First-principles data

[DFT-r2SCAN] PbMoO4 in P213: self-trapping energy of the hole polaron = 0.63 eV, single-particle level of the hole polaron measured from the VBM = 1.94 eV
[r2SCAN+rVV10] Na5C2H3Cl5 in P2/m, monoclinic: self-trapping energy of the hole polaron = 0.57 eV, single-particle level of the hole polaron measured from the VBM = 1.34 eV